DFT results

Q: What does r2SCANh give for ilmenite NaBiO3 in R-3?
A: The total (electronic + ionic) dielectric constant is 9.2.

Task: estimate the DFT (r2SCAN) result for the HfRb4O4 (101) surface in P-1.
Answer: IP 3.01 eV

Q: What does DFT (r2SCAN) give for the SnSc3B (100) surface in Pm-3m?
A: The surface energy per unit area is 1.42 J/m2.

Task: estimate the DFT (r2SCAN) result for orthorhombic barium disilicate.
Answer: formation enthalpy -3.17 eV/atom
As measured, it has a formation enthalpy of -609 kcal/mol (298 K).

Q: What does DFT (r2SCAN) give for the SnPN3 (100) surface in P21?
A: The IP is 6.72 eV.

Task: estimate the hybrid DFT (HSE06) result for strontium metavanadate in Pbcn.
Answer: calculated Eg 3.43 eV

Task: estimate the DFT (r2SCAN) result for CdPd2Sr2 in Immm.
Answer: formation enthalpy -0.61 eV/atom

Q: What does r2SCAN, Reuss's bound at 300 K give for MoTa4C4 in P3m1?
A: The Reuss bulk modulus KR at room temperature (r2SCAN) is 298.5 GPa.